Ta12Ni11B10 [P-6m2, hexagonal], (11-20) facet, no spin | r2SCAN meta-GGA | surface energy per unit area 2.6 J/m²
CuBeAlSi2S7 [P3_1, trigonal], (11-21) facet | r2SCAN meta-GGA (remark: may be polar) | surface energy per unit area 0.5 J/m²
CoNi [Pmma, orthorhombic], (100) facet | DFT (PBEsol) | surface energy per unit area 2.4 J/m²
SrLaScSiO6 [F-43m, cubic], (210) facet | r2SCAN meta-GGA | surface energy per unit area 1.5 J/m²
Zr2Te [P-62m], (10-10) surface | r2SCAN meta-GGA | surface energy per unit area 0.9 J/m²
ZnBe3O4 [I-42m, tetragonal], (110) facet | r2SCAN meta-GGA | surface energy per unit area 1.4 J/m²
BaCuSi2BS7 [P3_1, trigonal], (01-12) facet | r2SCAN meta-GGA (remark: may be polar) | surface energy per unit area 0.5 J/m²
Ru4Be3Si [P4/mmm, tetragonal], (112) facet | r2SCAN meta-GGA | surface energy per unit area 2.5 J/m²
Li2ZnBe3B2O8 [P-4], (110) surface | r2SCAN meta-GGA | surface energy per unit area 1.1 J/m²
Zr3P [I-4, tetragonal], (150) facet | r2SCAN meta-GGA | surface energy per unit area 1.9 J/m²
V4N [P3_121, trigonal], (01-13) facet | r2SCAN meta-GGA | surface energy per unit area 2.7 J/m²
TmNi2RuBe2 [Cmmm, orthorhombic], (041) facet, no spin | DFT-LDA | surface energy per unit area 2.6 J/m²
Y2InGe2 [P4/mbm, tetragonal], (310) facet | r2SCAN meta-GGA | surface energy per unit area 0.9 J/m²
PaNi2OsBe2 [Cmmm, orthorhombic], (201) facet, no spin | r2SCAN meta-GGA | surface energy per unit area 2.2 J/m²
MgPd2 [I4/mmm], (101) surface | r2SCAN meta-GGA | surface energy per unit area 1.5 J/m²
NbW9 [Cmmm], (110) surface | r2SCAN meta-GGA | surface energy per unit area 3.7 J/m²
ZrCo2Si2 [I4/mmm, tetragonal], (105) facet, no spin | r2SCAN meta-GGA | surface energy per unit area 2.3 J/m²
ordered IrGa0.5Al0.5 [P4/mmm, tetragonal], (103) facet | DFT (PBEsol) | surface energy per unit area 1.8 J/m²